First-principles data

CsSbTeO₆(011) slab [Imma, no. 74] by DFT-r2SCAN → ionization energy 4.14 eV
Ga₂SbP [I4̄2d, no. 122], pair: P Sb by PET-MAD scaled to r2SCAN+rVV10, in a cluster expansion on structures that the potential relaxed and DFT didn't → disordering temperature by a learned potential's cluster expansion, scaled to DFT 600 K, temperature of full disorder by a learned potential's cluster expansion, scaled to DFT 620 K, share of antisites at 1000 K by a learned potential's cluster expansion, scaled to DFT 49.8 %, ordering energy by a learned potential's cluster expansion, scaled to DFT 19 meV per atom